Simulation summary

VCrCl4I2 (space group C2/m); r2SCAN+rVV10 (remark: not the ground state); average distance from V to its 4 nearest neighbors 2.382 angstrom; average distance from Cr to its 4 nearest neighbors 2.351 angstrom